Calculated properties

cubic Laves phase yttrium dialuminide
functional: r2SCAN
formation energy of the most stable exchange antisite pair: 3.64 eV

SmCo4B (P6/mmm)
functional: r2SCAN
formation energy of the most stable exchange antisite pair: 1.57 eV

Al4MnGd (No. 51)
functional: r2SCAN
formation energy of the most stable exchange antisite pair: 1.44 eV

Al6Co5 (No. 71), elements: metals
functional: PBEsol
formation energy of the most stable exchange antisite pair: 2.63 eV

HoRa2SbO6 (No. 225)
functional: r2SCAN
formation energy of the most stable exchange antisite pair: 2.95 eV

OsTh4Se3 (No. 13)
functional: r2SCAN+rVV10
remark: another defect is cheaper
formation energy of the most stable exchange antisite pair: 8.24 eV

Cu2SrGeS4 (No. 154)
functional: HSE06
remark: another defect is cheaper
formation energy of the most stable exchange antisite pair: 2.25 eV

SnCdAg2SeS3 (No. 8)
functional: HSE06
formation energy of the most stable exchange antisite pair: 0.22 eV

Mn5Ni8Sn3 (R-3m)
functional: r2SCAN
formation energy of the most stable exchange antisite pair: 0.18 eV

CaHf4N5 (I4/m)
functional: r2SCAN
formation energy of the most stable exchange antisite pair: -0.19 eV

Ag3GdSe3 (No. 148)
functional: r2SCAN
formation energy of the most stable exchange antisite pair: 1.50 eV

Pd5Mn3 (No. 65)
functional: r2SCAN
formation energy of the most stable exchange antisite pair: 0.32 eV

AuCo14 (No. 136)
functional: r2SCAN
formation energy of the most stable exchange antisite pair: -0.86 eV

Fe3CoAl4 (P4/mmm)
functional: r2SCAN
formation energy of the most stable exchange antisite pair: 0.33 eV

Bi2AgCa (No. 139), elements: metals
functional: r2SCAN
formation energy of the most stable exchange antisite pair: 0.61 eV

ordered InSb0.5P0.5 (No. 115)
functional: r2SCAN
formation energy of the most stable exchange antisite pair: 2.04 eV

stannite CdCu2SiTe4
functional: r2SCAN
formation energy of the most stable exchange antisite pair: 0.32 eV

OsFe7 (No. 229)
functional: r2SCAN
formation energy of the most stable exchange antisite pair: -0.25 eV

PtTe5 (No. 10)
functional: r2SCAN
formation energy of the most stable exchange antisite pair: 0.98 eV

ZnK4As2 (No. 166)
functional: r2SCAN
formation energy of the most stable exchange antisite pair: 1.63 eV

TaHf4N4 (No. 87)
functional: r2SCAN
formation energy of the most stable exchange antisite pair: 0.68 eV

NbCo2Si (No. 225)
functional: r2SCAN
formation energy of the most stable exchange antisite pair: 0.91 eV

silver indium molybdate (AgInMo2O8) (No. 15), elements: metals
functional: HSE06
formation energy of the most stable exchange antisite pair: 1.47 eV

Sn4HgS8 (No. 166)
functional: r2SCAN+rVV10
formation energy of the most stable exchange antisite pair: 0.22 eV

AgCuHgGeS4 (I-4)
functional: r2SCAN
formation energy of the most stable exchange antisite pair: 0.11 eV

In2La5 (No. 72)
functional: r2SCAN
formation energy of the most stable exchange antisite pair: 0.74 eV

Cu2SiTe3 (No. 9)
functional: r2SCAN
remark: another defect is cheaper
formation energy of the most stable exchange antisite pair: 1.28 eV

wurtz-stannite CdLi2GeO4
functional: r2SCAN
formation energy of the most stable exchange antisite pair: 0.66 eV

GaMg2AgS4 (No. 31), elements: metals
functional: r2SCAN+rVV10
formation energy of the most stable exchange antisite pair: 0.43 eV

Al8Fe3 (No. 15)
functional: r2SCAN
formation energy of the most stable exchange antisite pair: 1.38 eV

GaSiTe (No. 166)
functional: r2SCAN
formation energy of the most stable exchange antisite pair: 0.75 eV

NiNb2O6 (Pbcn)
functional: r2SCAN+U
formation energy of the most stable exchange antisite pair: 1.57 eV